| compound | system | theory | remark | mean initial-state chemical shift in O 1s binding energy with respect to the same sites in the defect-free host [eV] |
|---|---|---|---|---|
| amorphous InGaZnO4 quenched at 3 K/ps | 11 O atoms (those within 4 Å of the defect) at an O vacancy (charge 0; the missing O was bonded to 1 In, 1 Ga and 2 Zn; nearest metals Ga at 1.7 Å, Zn at 1.7 Å, In at 2.6 Å, Zn at 2.8 Å and Ga at 3.7 Å) | DFT-r2SCAN | not checked against measurements; a learned potential made the glass | -0.07 |